Simulation summary

At the r2SCAN on r2SCAN+rVV10 geometries level, a surface Ru atom (bonded to 9 Ru, and to Ru of the adsorbate; level with the adsorbate-free surface's top heavy atom) beside intact adsorbed RuO4 on bare Ru(0001) slab (coverage 0.99 per nm²) (remark: partly dissociated, with a bond stretched by over 18%; at best metastable, as a reacted form is lower) shows a Bader charge of Ru (ground state) of 0.00 e and a Bader charge of Ru (with the core hole, counting its charge) of -0.30 e. According to r2SCAN on r2SCAN+rVV10 geometries, a surface Ru atom (bonded to H, 6 Al and 4 Ru, and to Si of the adsorbate; 0.1 Å above the adsorbate-free surface's top heavy atom; one of 2 alike) beside reacted SiH3(NMe2) (split into C2H7NSi (on Al and Ru) and 2 × H (on Ru)) on clean RuAl(110) (coverage 1.00 per nm²) (remark: other products may be lower) has a Bader charge of Ru (ground state) of -1.79 e and a Bader charge of Ru (with the core hole, counting its charge) of -1.67 e.